Simulation summary

formula; method; remark; E(substitutional O) − E(most stable O state there) [eV]; energy of the O interstitial relative to the lowest-energy O configuration there [eV]
O diffusion along the Σ9 (221)[1-10] symmetric tilt grain boundary in bcc Mo; RPBE; the same calculation in r2SCAN missed its lab check; 0.37; 0.00
O diffusion along the Σ5 (001) twist GB in fcc Cu; RPBE; the same calculation in r2SCAN missed its lab check; 0.32; 0.00